Simulation summary

DFT (LDA) predicts that Ga3PSb2 (space group No. 156) has an electronic DOS in a window of about ±0.4 eV centered on the Fermi energy of 0.060 states/eV per atom.